Computed values

| Compound | Symmetry | Case | Method | Remark | WF [eV] |
|---|---|---|---|---|---|
| Ni2Se3 | R-3c | (10-11) surface plane, 10.0 Å thick layer | GGA-PBEsol | - | 5.3 |
| ZrAg4 | Immm | (001) surface, 21.8 Å film | GGA-PBEsol | - | 3.6 |
| Zr3Al2 | P42/mnm | (100) surface, 7.6 Å film | GGA-PBEsol | - | 3.7 |
| L12 Fe3Ni | Pm-3m | (111) surface, 4.0 Å film | r²SCAN | - | 4.8 |
| Al3MnZr3Si2 | P-62m | (10-10) surface plane, 22.7 Å thick layer | HSE | - | 3.6 |
| Ni2TaP2 | - | thin (11-20)-oriented layer, roughly 15 angstroms thick, using the ordered phase's crystallographic axes, outermost nickel atoms replaced by cobalt | HSE | doubtful | 4.5 |
| CuSiAsS | R3m | (11-20) surface, 5.6 Å film | LDA | - | 5.4 |
| SnAuPd | I4mm | (110) surface plane, 10.0 Å thick layer | GGA-PBEsol | - | 4.7 |